formula, space group, experiment, theory, result
Sr3As4(010) (Fdd2)/ScAlN2(100) (Pmc21) [wurtzite (11-20)], -, -, r2SCAN+rVV10 with HSE06 band edges, valence offset (film less substrate) 2.29 eV; conduction offset (film less substrate) -0.794 eV
P6/mmm YGa2(11-20) on P63mc CdSe(10-10), -, -, r2SCAN+rVV10, shortest distance across 2.47 Å; interface dipole -0.559 eV
Sc8ZrN6, C2/m, -, r²SCAN, volume 14.1 Å³/atom
GaN(10-10) (P63mc)/HfO2(111) (Fm-3m), -, "the interface of GaN with HfO2: valence band offset 0.5 eV (GaN's edge is the higher, ALD HfO2, XPS), conduction band offset 1.5 eV (HfO2's edge is the higher, ALD film, XPS)", r2SCAN+rVV10 with HSE06 band edges, valence offset (film less substrate) 1.48 eV; conduction offset (film less substrate) -0.752 eV